An atomically thin sheet of Ir$_3$RhAs$_4$I$_4$ was studied in GGA-PBEsol (remark: doubtful: the cell and its end members may not have kept one structure), where its energy of mixing from RhAsI and IrAsI as such sheets equals -7.894 meV/atom.